We ran LDA on the neutral V_Ga defect (site 2 of 2) in In2Ga2S3Se (space group P3m1) (32-atom cell) (remark: doubtful: the moment doesn't fit the electron count, so bands are partly filled on this k-mesh) and found that its net spin moment of the cell is 0.555 μB and its largest spin moment on one atom is 0.082 μB.
We ran PBE+D3(BJ) on P substituting for O (4-fold site) in InAlO3 (space group P63/mmc) (1 in 18) and found that its net spin moment of the cell is 1 μB and its largest spin moment on one atom is 0.268 μB.
When the F_O defect in TiO2 (space group P3_121) (1 in 18) is calculated with LDA, the net spin moment of the cell is 0.924 μB and the largest spin moment on one atom is 0.222 μB.
When the Ti_Fe defect in Li2InFeO4 (space group F222) (1 in 4) is calculated with PBE (remark: doubtful: the moment doesn't fit the electron count, so bands are partly filled on this k-mesh), the net spin moment of the cell is 4.228 μB and the largest spin moment on one atom is 3.822 μB.